Calculated properties

At the PBEsol on HSE06 geometries level, a silicon antisite on the hafnium site in HfSiO$_4$ (I4$_1$/amd, tetragonal) (charge -1, spin 1/2, about C1 symmetry, nucleus: Si with 3 O at 1.74 to 1.78 Å, part of the defect and with the most spin) shows a N↑ − N↓ in the atom's Voronoi cell of 0.580 electrons.
According to HSE06 (partly with r²SCAN force constants) + T-matrix and Boltzmann transport, Sb on Ge's site in rutile GeO2 (P42/mnm) (charge +1, no free-carrier scattering, averaged over directions) (remark: the same calculation in r2SCAN missed its lab check on dopants that give free carriers; the defect's scattering is probably a little low) has a k$_L$ (300 K, defect conc. 1e17 cm⁻³) of 52.5 W/m·K, a phonon heat conductivity for 1 × 10¹⁸ defects per cubic centimetre at 300 K of 52.4 W/m·K, a lattice thermal conductivity at 300 K for a defect concentration of 1 × 10¹⁹ cm⁻³ of 51.9 W/m·K, a 300 K lattice thermal conductivity at a defect density of 1E20 cm-3 of 48.1 W/m·K and a lattice thermal conductivity at 300 K for a defect concentration of 1 × 10²¹ cm⁻³ of 32.8 W/m·K.
At the optB88-vdW//r²SCAN+rVV10 level, Ge2H6 adsorbed on amorphous SiO2 with 4.1 OH per nm² (1.45 nm² cell) (remark: not checked against measurements; one patch of a glass that a learned potential made; the slab has a lower form) shows a molecular ΔE$_{ads}$ (negative for binding) of -0.73 eV.
According to PBEsol ΔSCF on r²SCAN+rVV10 geometries, an I atom (bonded to Si) of intact adsorbed SiH2I2 on CoSi$_2$(111) (bare, Si-Co-Si termination) (adsorbed at an areal density of 0.91/nm²) (remark: not checked against measurements; at best metastable, as a reacted form is lower) has an I 3d5/2 CLS vs. Si-bonded I in gas-phase SiH$_2$I$_2$ (WF of the adsorbate-free surface added) of -1.12 eV.
According to r²SCAN+rVV10, rutile-structured TiO$_2$ with Ti-site co-substitution of 1 Al and 1 Ta per 8-f.u. supercell (lowest-energy config. found, (110) film, ε$_{biaxial}$ = 0%, SG Cm, ideal rutile axes a ≤ b) (remark: not checked against measurements; for one orientation of the dopants; undoped rutile TiO2 comes out much too soft; includes local shifts around the defects) has a mean Ti polar displacement ⟨u$_a$⟩ of 0.020 Å, an average polar shift of Ti in the b direction of 0.020 Å and a polar displacement parallel to c averaged over titanium sites of 0.033 Å.
At the r²SCAN with HSE06 band edges level, nitrogen incorporated on the fluorine sublattice in CaF$_2$ (calcium fluoride) (Fm-3m, cubic) (remark: such peaks were too low in GaN) shows an E$_{em}$ (radiative h⁺ capture, initial charge -1) of 4.18 eV.
At the r²SCAN level, wurtzite AlN with Sr on 4.17% of the cation sites and Sn on 4.17% of the cation sites (stress-free, one quasi-random Al44Sr2Sn2N48 cell) (remark: the same calculation in r2SCAN+rVV10 missed its lab check) shows an ion-clamped dielectric constant perpendicular to c of 4.41 and an ε$_∞$ parallel to c of 4.58.
At the LAK with a full core hole on r²SCAN geometries level, an O atom (neighbours Ga at 1.87 Å (which has 4 O), Zn at 1.99 Å (4 O), Zn at 2.07 Å (4 O), Zn at 2.15 Å (6 O)) in a-InGaZnO$_4$ (cooling rate 270 K/ps) (non-defective cell, melt-quench realization 4, spectrum broadened by 1 eV, photon energies calibrated using the experimental ZnO peak) (remark: not checked against measurements; a learned potential made the glass) shows an O K-edge absorption cross section at the 1st of 2 peaks of 1.12 Mb and an absolute height of the 2nd of 2 peaks in the oxygen K-edge absorption spectrum of 1.20 Mb.
At the r²SCAN + Boltzmann transport with a constant relaxation time level, K$_2$SrIn$_7$ intermetallic (Cmcm, orthorhombic) (structure optimized with r2SCAN, axes chosen so that c > b > a) (remark: this method missed its lab check on Hall coefficients for a constant mean free path) shows a 295 K ordinary Hall coeff. (low field, B along a, − for electrons, + for holes) of -4.84 ×10⁻¹⁰ m³/C, an ordinary low-field Hall coefficient R$_H$ for B ∥ b at 295 K (negative for electrons) of 13.7 ×10⁻¹⁰ m³/C, a low-field ordinary Hall coefficient R$_H$ at 295 K for B ∥ c of 15.0 ×10⁻¹⁰ m³/C and an ordinary Hall effect (OHE) coefficient averaged over orientations at 295 K (weak field, negative for electrons) of 7.98 ×10⁻¹⁰ m³/C.
According to r²SCAN, H interstitial near the amorphous ZrO$_2$/amorphous SiO$_2$ interface (distance to interface 1 = 1.3 Å, in a-SiO$_2$, CN(O) = 1 at q = +1, CN(Si) = 1 at q = -1, E$_F$ - E$_{VBM}$(a-ZrO$_2$) = 0, μ referenced to H$_2$ molecules) (remark: one site in one model; the H stays a proton, with its electrons on the stack's own atoms; not checked against measurements) has a formation energy for a defect charge of 0 of 1.92 eV.
According to DD-r²SCAN, lanthanum incorporated on the hafnium sublattice in m-HfO$_2$ (spin magnetic moments of 1 and 0 μB in charge states 0 and -1, respectively) (remark: the host also self-traps holes; such values missed their lab check) has a vertical valence-band-to-defect transition energy, initial charge 0 of 2.84 eV.
According to a collision-limit estimate on ωB97M(2)//PBE0-D3(BJ), the gas-phase reaction GaH3(NH3) → GaH3 + NH3 (remark: not checked against measurements) has a log10 of an upper bound on the high-pressure rate constant in s⁻¹ at 200 °C of 7.3, a log10 of an upper bound on the high-pressure rate constant in s⁻¹ at 300 °C of 8.9 and a log10 of an upper bound on the high-pressure rate constant in s⁻¹ at 400 °C of 10.0.
At the HSE level, a Si dangling bond (backed by two N and one O) with added H near the interface of Si2N2O on Si(001) (3.5 Å into the amorphous Si2N2O from interface 1) (remark: one site in one model; a lower structure may be missing; not checked against measurements) shows a binding energy E$_b$ referenced to an isolated H atom, positive for a bound state, with the defect charge unchanged at 0 of 4.08 eV, an E$_b$ vs. free H atom (E$_F$ = E$_V$ of Si, positive if bound) of 4.08 eV, a hydrogen binding energy referenced to the free atom for a Fermi level in the middle of the silicon band gap (positive when bound) of 4.08 eV and a hydrogen binding energy referenced to the free atom for a Fermi level at the silicon conduction band edge (positive when bound) of 4.08 eV.
According to r²SCAN+rVV10, HfO$_2$:Ba (Pca2₁, 3.12% cation-site substitution, 1.56% of O sites vacant for charge balance) (in-plane lattice fixed to the polar phase's (001) plane at -1% biaxial strain, most stable orientation of this phase, one Hf$_{31}$BaO$_{63}$ special quasirandom structure) has an average AIM (Bader) charge of Ba of 1.52 e, an average AIM (Bader) charge of Hf of 2.72 e and an average AIM (Bader) charge of O of -1.36 e.
At the LAK on r²SCAN geometries level, an In atom (bonded to 5 O; 2.75 Å from the defect) at an O vacancy holding two H (charge +2; as one H on metal and a hydroxyl; the missing O was bonded to 3 In and 1 Zn; nearest metals Zn at 1.9 Å, In at 2.2 Å, In at 2.2 Å, In at 2.7 Å and Zn at 3.3 Å) in amorphous In-Zn-O with In:Zn = 1:1 (remark: such values missed their lab check, which had only other elements; a learned potential made the glass; the structure isn't a minimum in HSE06) shows a C_Q (e²qQ/h) of ¹¹⁵In of 290 MHz.
According to PBEsol ΔSCF on r²SCAN geometries, substitutional aluminum neighboring a fluorine interstitial in Si (charge 0, atom: Si with 1 F at 1.69 Å and 3 Si at 2.33 Å, 1.7 Å from the defect) (remark: such values missed their lab check; one k-point can split like atoms by about 0.3 eV; the frozen core may make Si's shifts 10 to 20% too large) has a Si 2p core-level shift (CLS) referenced to the ideal bulk crystal of 1.15 eV.
At the rev-vdW-DF2 level, Rh(cyclo[C(CH2)CHCHCHCH])(chd) adsorbed on Rh(211) (chd: 1,3-cyclohexadiene) (remark: a bond is so stretched that an adsorbate may be little more than its pieces) shows a q$_{ads}$ (Bader) of -0.36 e, a ΔΦ upon adsorption (1 adsorbate per 1.78 nm²) of -0.86 eV and a highest unscaled harmonic adsorbate frequency ω$_{max}$ of 3112 cm⁻¹.
According to r²SCAN+rVV10, the reaction MoO2Cl2 → MoOCl2* + O* (dissociative adsorption) on adsorbate-free Cu(111) (0.88 nm² simulation cell) (remark: a structure isn't fully relaxed) has a ZPE(product) − ZPE(separated reactants) of -0.01 eV.
According to RPBE on r²SCAN+rVV10 geometries, one Fe atom on defect-free freestanding single-layer 1T-TiS$_2$ (remark: not checked against measurements) has a permeation barrier across the sheet, referenced to the landing site of 1.84 eV.
According to RPBE on r²SCAN+rVV10 geometries, isolated rhodium atom on a free-standing hexagonal BN monolayer with a divacancy (remark: the same calculation in r2SCAN+rVV10 missed its lab check) has an adsorption energy at the most stable site, relative to the isolated atom (positive = bound) of 6.88 eV, a saddle-point energy for permeation relative to the free atom of -6.08 eV, a most favourable site energy, adatom on the perfect sheet taken as zero of -6.29 eV and a transition-state energy for passing through the sheet, relative to an adatom on the pristine sheet of -5.49 eV.
At the transition-state theory on rev-vdW-DF2//r²SCAN+rVV10 level, the ligand transfer F* + HCl → Cl* + HF, which hands Cl to a top Zn atom (originally bonded to 4 F and 1 O) on F-terminated wurtzite ZnO(10-10) with 11.9 F/nm² (in-plane supercell area: 1.34 nm2) (remark: r2SCAN+rVV10 missed its lab check on barriers; the surface is metastable, as it has a lower form) shows a base-10 logarithm of the forward rate per unoccupied site in s⁻¹, from the gas at 1 Torr, 150 °C of 4.3, a base-10 logarithm of the forward rate per unoccupied site in s⁻¹, from the gas at 1 Torr, 250 °C of 4.0, a base-10 logarithm of the forward rate per unoccupied site in s⁻¹, from the gas at 1 Torr, 350 °C of 3.7, a base-10 logarithm of the forward rate constant in s⁻¹ at 150 °C, with the adsorbed state as the initial state of 11.4, a base-10 logarithm of the forward rate constant in s⁻¹ at 250 °C, with the adsorbed state as the initial state of 11.5 and a base-10 logarithm of the forward rate constant in s⁻¹ at 350 °C, with the adsorbed state as the initial state of 11.6.
According to transition-state theory on rev-vdW-DF2//r²SCAN+rVV10, the reaction Ru(dmbd)(CO)3 → Ru(dmbd)(CO)3* (between the inhibitors; Ru(dmbd)(CO)3 = tricarbonyl(2,3-dimethylbutadiene)ruthenium) at a full inhibitor layer of ethanol (bound by EtOH → C2H5O* + ½ H2; 5.7 per nm²), less one molecule per cell, on clean ruthenium (0001) surface (1.57 nm² slab cell, gas phase at 10 Pa) (remark: not checked against measurements; from a constrained structure, not a true saddle; the inhibitors move aside, over an unknown barrier; the top may be a constrained point on the way into the layer; with estimated vibrations) has a log10 of the surface reaction rate constant relative to the adsorbed state, k in s⁻¹, T = 250 °C of -4.7.
According to transition-state theory on ωB97M-V//PBE0-D3(BJ), the gas-phase reaction Al(tBu)3 + NH3 → Al(tBu)2(NH2) + isobutane (remark: not checked against measurements; the barrier from the reactants' complex may be much higher) has a log10(k′/s⁻¹), with k′ the pseudo-first-order rate constant at 100 Pa co-reactant and 200 °C of 1.0, a log10(k′/s⁻¹), with k′ the pseudo-first-order rate constant at 100 Pa co-reactant and 300 °C of 1.3 and a log10(k′/s⁻¹), with k′ the pseudo-first-order rate constant at 100 Pa co-reactant and 400 °C of 1.5.
According to ωB97M-V//ωB97X-D3(BJ), the gas-phase dissociation MoCpCl⁺ → MoCp + Cl⁺ (remark: not checked against measurements) has a D(0 K) of 11.66 eV.
At the a mean-field microkinetic model on rev-vdW-DF2 (worse than guessing on published processes) level, thermal ALD of WSi2 on Si-terminated tetragonal WSi2(112) from WCl5, then SiH3N(CH3)2 (doses: 10 Pa for 2 s then 100 Pa for 10 s, with 5 s purges) (remark: this model missed its lab check; some by-products' volatility is assumed; saturation is unsure, as dense layers rebuild the surface; no growth of WSi2, with solid WC favoured; that may be false, as this functional puts deposition too far uphill) shows a net areal density of Si atoms added per cycle at 100 °C of 0.00 atoms/nm² and a net areal density of W atoms added per cycle at 100 °C of 0.00 atoms/nm².
At the harmonic transition-state theory on optB88-vdW//rev-vdW-DF2 level, SiH$_2$OC(CH$_3$)(CHC(CH$_3$)(O))* → acac* + SiH$_2$* on the Si-terminated NiSi$_2$(111) surface (acac: acetylacetonate) (remark: the same calculation in rev-vdW-DF2 missed its lab check on barriers) shows a 200 °C forward rate constant, log10(k/s⁻¹) of 2.5, a 300 °C forward rate constant, log10(k/s⁻¹) of 4.7, a 400 °C forward rate constant, log10(k/s⁻¹) of 6.2 and a base-10 logarithm of the per-site reverse rate constant in s⁻¹ at 300 °C and unit coverages of 8.7.
According to CCSD(T)//ωB97X-D3(BJ), the gas-phase dissociative ionization e⁻ + MoF2(OH) → MoF2 + OH⁺ + 2 e⁻ (remark: not checked against measurements) has an E$_{th}$ (thermochemical, 0 K) of 17.37 eV.
At the RPBE//rev-vdW-DF2 level, Al(CH3)2Cl adsorbed on Mo(321) (remark: the same calculation in rev-vdW-DF2 missed its lab check; some starts fell apart, so it may be short-lived) shows a binding energy to the surface (negative if bound) of -1.40 eV and an energy of formation from Al(s), CH$_4$(g), HCl(g) and H$_2$(g) of -1.15 eV.
At the RPBE on rescaled PBEsol geometries level, the surface step with line direction [1-10] on the (110) plane of RuAl intermetallic (Pm-3m, cubic) (vicinal (3 3 -1), terrace width = 8.9 Å, step height = 1 layer, unreconstructed, minimum-energy edge termination (PBEsol, midpoint μ), CN_min = 7 (Al), Al excess vs bulk + terraces = 0.5 atoms/period) (remark: the same calculation in r2SCAN+rVV10 missed its lab check; not converged with the slab's thickness or the k-mesh) shows a step-edge formation energy per repeat (Δμ at the centre of the window between the elemental limits) of 172 meV, a formation energy per unit length of step edge (chemical potentials centered between the pure-element bounds) of 40.3 meV/Å, an E$_{step}$ per period (Ru-rich, μ_Ru = μ of pure Ru) of 487 meV and an E$_{step}$ per period (Al-rich, μ_Al = μ of pure Al) of -143 meV.
At the r²SCAN with HSE06 band edges level, fluorine incorporated on the nitrogen sublattice in sinoite (Si$_2$ON$_2$) (μ$_i$ = μ$_i$(pure element) for every species) (remark: not checked against measurements) shows a formation energy ΔE$_f$ with the Fermi level at the center of the bandgap of 1.76 eV and a preferred defect charge q with the electron chemical potential at mid-gap of 0.00 e.
According to ωB97X-D3(BJ), gaseous As(SiMe3)Cl2 (name: dichloro(trimethylsilyl)arsine) has an interatomic distance d(As-Si) of 2.378 Å, an As–Cl distance (center to ligand) of 2.186 Å, a Cl–As–Cl angle of 100 deg and a Cl–As–Si angle of 94 deg.
According to ωB97M-V with measured sublimation enthalpies, the reaction Ir(cod)Cp(g) + 7/6 HCHO(g) → Ir(s) + 17/6 CpH(g) + 7/6 H2O(g) (cod: 1,5-cyclooctadiene) (remark: this method missed its lab check) has an enthalpy change of the reaction at 298 K of 0.08 eV.